Calculated properties

With r2SCAN+D4, we obtain for TiNb₂ (P3̄m1, trigonal) a magnetic moment per atom of 0.00 μB per atom.